Simulation summary

Be substituting for Si complexed with interstitial O ($\mathrm{Be_{Si}}$–$\mathrm{O_{i}}$) in 4H-silicon carbide was studied in HSE06 (remark: Be_Si–O_i can rearrange into a lower defect), where its net spin magnetic moment m$_s$ at defect charge 0 equals 0 Bohr magnetons, its net spin magnetic moment m$_s$ at defect charge -1 equals 1 Bohr magnetons and its net spin magnetic moment m$_s$ at defect charge -2 equals 0 Bohr magnetons.